We ran r2SCAN on the (0001) surface of Sr2CuO2Br (R-3m) and found that its valence band maximum below the vacuum level is 5.89 eV.